Simulation summary

gaseous Ir(CO)(PMe3), name: carbonyl(trimethylphosphine)iridium | G0W0@ωB97X-D3(BJ)//ωB97X-D3(BJ) (remark: not checked against measurements) | binding energy of occupied level 19 counted down from the HOMO, degenerate levels counted once 33.7 eV
gaseous NiF(iPr-amd), name: (N,N'-diisopropylacetamidinato)fluoronickel | G0W0@ωB97X-D3(BJ)//ωB97X-D3(BJ) (remark: not checked against measurements) | binding energy of occupied level 19 counted down from the HOMO, degenerate levels counted once 12.8 eV | binding energy of occupied level 20 counted down from the HOMO, degenerate levels counted once 13.0 eV | binding energy of occupied level 21 counted down from the HOMO, degenerate levels counted once 13.0 eV | binding energy of occupied level 22 counted down from the HOMO, degenerate levels counted once 13.7 eV | binding energy of occupied level 23 counted down from the HOMO, degenerate levels counted once 13.7 eV | binding energy of occupied level 24 counted down from the HOMO, degenerate levels counted once 13.8 eV
gaseous Rh(EtCp)2, name: bis(ethylcyclopentadienyl)rhodium | G0W0@ωB97X-D3(BJ)//ωB97X-D3(BJ) (remark: not checked against measurements) | binding energy of occupied level 19 counted down from the HOMO, degenerate levels counted once 14.4 eV | binding energy of occupied level 20 counted down from the HOMO, degenerate levels counted once 15.1 eV | binding energy of occupied level 21 counted down from the HOMO, degenerate levels counted once 15.6 eV | binding energy of occupied level 22 counted down from the HOMO, degenerate levels counted once 16.6 eV | binding energy of occupied level 23 counted down from the HOMO, degenerate levels counted once 17.4 eV | binding energy of occupied level 24 counted down from the HOMO, degenerate levels counted once 17.8 eV
gaseous Cu(acac)(CO), name: (acetylacetonato)(carbonyl)copper | G0W0@ωB97X-D3(BJ)//ωB97X-D3(BJ) (remark: not checked against measurements) | binding energy of occupied level 19 counted down from the HOMO, degenerate levels counted once 16.9 eV | binding energy of occupied level 20 counted down from the HOMO, degenerate levels counted once 17.5 eV | binding energy of occupied level 21 counted down from the HOMO, degenerate levels counted once 19.0 eV | binding energy of occupied level 22 counted down from the HOMO, degenerate levels counted once 19.9 eV | binding energy of occupied level 23 counted down from the HOMO, degenerate levels counted once 22.4 eV | binding energy of occupied level 24 counted down from the HOMO, degenerate levels counted once 23.7 eV